{"formula": "GaN (P63mc) with Ge on 2.08% of the N sites (9.2×10²⁰ cm⁻³)", "case": "periodic array of neutral dopants, at the undoped r2SCAN lattice, no spin-orbit coupling", "xc": "r²SCAN", "remark": "not checked against measurements; the valence band edge is ill-defined", "computed mean energy of the majority-spin Ge p level in the gap (above the valence band edge) [eV]": 0.67, "computed bottom of the majority-spin Ge p level in the gap (above the valence band edge) [eV]": 0.55, "computed top of the majority-spin Ge p level in the gap (above the valence band edge) [eV]": 0.73, "electron filling of the majority-spin germanium p level in the bandgap [%]": 100, "share on Ge of the majority-spin Ge p level in the gap [%]": 28}